Simulation summary

Sn2SiGe5 (Ima2) by LDA (remark: doubtful: it includes the strain energy of another functional's geometry) -> energy of mixing from Sn3Ge5 and Si3Ge5 in the Amm2 structure 26.50 meV/atom